Calculated properties

At the phonons at Γ and the response to a field (r²SCAN) level, the strontium indium arsenide SrIn₂As₂ (P2/m, No. 10) shows a static permittivity, as AMSET was given it of 18.8 and a polar phonon's effective energy of 22 meV.
At the phonons at Γ and the response to a field (r²SCAN+rVV10) level, AlSiCN (Pmn21) (temperature: 900, bands: hse06, carriers: holes, doping: 19) shows a static permittivity, as AMSET was given it of 9.4 and a polar phonon's effective energy of 115 meV.